Simulation summary

When O7Ru2Y2 pyrochlore is calculated with HSE06 hybrid DFT (remark: doubtful: the run may have ended in a false, metastable or unconverged electronic or spin state), the calculated electronic band gap is 0.00 eV. When Co4FePd [P6/mmm] is calculated with DFT (PBEsol) (remark: doubtful), the magnetocrystalline anisotropy energy (positive for an easy axis) is -0.148 meV per atom. When GaPu [Pm-3m] is calculated with DFT (PBEsol) (remark: without LO-TO splitting), the highest-frequency Γ mode without LO–TO splitting is 153 cm^-1. We ran sX-LDA on As2Ga4NP [P3m1] and found that its calculated electronic band gap is 0.00 eV. When C14H6Mn2O6 [P-1] (pressure: 3 GPa) is calculated with HSE06+D3, the d_max from H to its first coordination shell is 1.075 Å and the relative change in volume ΔV/V0 is -15.10 %. We ran v2-sregTM on Mn2Mo3Ni3Pt2 [P4/mmm] (lattice parameters set to Mn2Fe3Pt2Ni3 values) and found that its magnetization M is 0.76 μB per atom. We ran PET-MAD-S 1.6 (machine-learned potential) on AlAs2In3N2 [P3m1] (remark: doubtful: the cell is unstable against strain in DFT) and found that its Hill shear modulus is 22.39 GPa, its Young's modulus E in the Hill approximation is 61.69 GPa, its c11 is 98.87 GPa, its c12 is 72.40 GPa, its c13 is 65.56 GPa and its c33 is 166.7 GPa. When C5FeO5 [C2/c] (+2.4% (100) biaxial strain) is calculated with r2SCAN+D3(BJ) (remark: doubtful), the orientationally averaged effective hole mass (harmonic average) is 6.915 m_0. When Fe4MgTi [F-43m] (+1% [111] uniaxial strain) is calculated with DFT (PBEsol) (remark: doubtful), the magnetization M is 0.89 μB per atom. When Hf5WZn2 [I4/mmm] is calculated with HISS, the mean atomic volume is 19.5 Å³/atom. We ran r2SCAN meta-GGA on Bi3SbV4O16 [P2] and found that its shortest V–X distance (X in the first shell) is 1.667 Å and its d_max from V to its first coordination shell is 1.808 Å. When La2MgO5Pb [Immm] (lattice parameters set to BaMgLa2O5 values) is calculated with PBEsol+D3, the electron effective mass m* is 0.43 m_0.